1. Ca1 Nb2 O8 Zr1 [I-4m2]: SevenNet-l3i5 (machine-learned potential) mean atomic volume 14.4 Å³/atom